Computed values

HSE06 gives Zn on In's site in bixbyite In2O3 in Ia-3 (charge +1, spin 1, on the In site with 6 O at a mean 2.19 Å, about C2 symmetry, nucleus: In with 6 O at 2.11 to 2.25 Å, 4.36 Å from the atom with the most spin, mean of 2 alike) (remark: a lower, rearranged state exists) a quadrupole coupling eQVzz/h of ¹¹⁵In of -142 MHz, a field-gradient asymmetry η of 0.16, a net spin on the atom (in its Voronoi cell) of 0.000 electrons, a net s spin on the atom (in its PAW sphere) of -0.001 electrons and a net d spin on the atom (in its PAW sphere) of 0.001 electrons. r2SCAN on HSE06 geometries predicts that Ag on Ga's site in InGaZnO4 in P2/m (Ga and Zn ordered in rows, charge -1, spin 1/2, about Cs symmetry, nucleus: In with 6 O at 2.16 to 2.23 Å, 3.68 Å from the atom with the most spin) has a quadrupole coupling eQVzz/h of ¹¹⁵In of 181 MHz and a net spin on the atom (in its Voronoi cell) of 0.000 electrons.